First-principles data

* BAs (F-43m, #216), under equibiaxial tensile strain in the (100) plane, relaxed along the normal: r2SCAN length of the most stretched B–As bond at 10% biaxial strain 2.182 Å, length of the most stretched B–As bond at 12% biaxial strain 2.204 Å, length of the most stretched B–As bond at 14% biaxial strain 2.225 Å, length of the most stretched B–As bond at 16% biaxial strain 2.246 Å, length of the most stretched B–As bond at 18% biaxial strain 2.266 Å, length of the most stretched B–As bond at 20% biaxial strain 2.287 Å